Simulation summary

crystal; space group; system; functional; electron effective mass [m_0]
Al2BiLaO6; P4/nbm; -; r2SCAN+rVV10; 0.58
Hg2SO4; P2/c; (001) in-plane biaxial strain of -3%; r2SCAN+rVV10; 0.40
Cs3Bi2Br9; P-3m1; +3% uniaxial strain along [1-100]; PBE+D4; 0.39
Mg2HgSeTe2; I-4m2; -; TASK; 0.20
In4Te2SeS; P3m1; (0001) in-plane biaxial strain of -1.5%; PBE+D3(BJ); 0.07
defect chalcopyrite Ga2ZnTe4; -; -; SCAN; 0.35
Ta2LuScO8; P2; -; r2SCAN meta-GGA; 1.80
α-LiH2N; -; (110) in-plane biaxial strain of -1.5%; GGA-PBEsol; 0.55